First-principles data

| Compound | Space group | Functional | Result |
|---|---|---|---|
| RbSeH | P2₁/m | r2SCAN+rVV10 | mean on site force constant (Rb) 28 N/m; mean on site force constant (H) 112 N/m; mean on site force constant (Se) 133 N/m |
| hexagonal barium dichloride | - | r2SCAN+rVV10 | mean on site force constant (Ba) 74 N/m; mean on site force constant (Cl) 49 N/m |